First-principles data

Task: estimate the r²SCAN+rVV10 shifted to the HSE06 gap result for C5H4BrNO in Pna2_1.
Answer: refractive index at long wavelengths 1.81, electronic permittivity 3.29, refractive index at 589 nm 1.87, birefringence at long wavelengths 0.287, birefringence at 589 nm 0.326 and Abbe number 21